Simulation summary

C-type yttria, cobalt in an interstitial position, most stable configuration on the diffusion path by HSE06 (remark: not checked against measurements) -> relaxation volume in charge state +1 with the Fermi level at the valence band maximum 4.4 Å^3, relaxation volume for q = +1, E$_F$ at the CBM 9.0 Å^3
hydroxylated (101) face of α-cristobalite SiO$_2$ with 4.9 OH nm⁻² present as single silanols, gain peak (mostly the bend of OH bonded to Hf and Si) in the infrared difference spectrum (after less before, reacting groups only, field normal to the surface, 20 cm-1 line width) of the step O-SiMe3* + HfCl4 → O-HfCl3* + SiMe3Cl (earlier: SiMe3(NMe2) binds at O-H and loses NMe2 as HNMe2), cell area 1.6 nm² by r²SCAN+rVV10 (remark: not checked against measurements; the product may have lower forms) -> increase in I$_{IR}$ per cell, reported as one line of the same peak amplitude 140 km/mol
Zn$_7$MgSe$_8$ (space group F$\bar{4}$3m), tin incorporated on the selenium sublattice, ordered alloy, 16e Wyckoff site, 4-fold Zn coordination, average bond length 2.47 Å by r²SCAN (remark: this charge state isn't settled) -> QTAIM charge of the Sn atom with the defect in the +2 charge state 0.31 e, QTAIM charge of the Sn atom with the defect in the +1 charge state 0.02 e
V_O near the Al$_2$O$_3$/Al$_{0.25}$Ga$_{0.75}$N(0001) interface, 1.1 Å into the amorphous Al2O3 from interface 1, the Ga face, (0001), of Al0.25Ga0.75N against Al2O3, total charge 0, reaction: the O vacancy + H2 → 2 H on its cations by RPBE (remark: one path at one site in one model; a doubtful saddle; no saddle lies above both ends; not checked against measurements) -> transition-state energy relative to the isolated neutral site and gas-phase H$_2$ 1.53 eV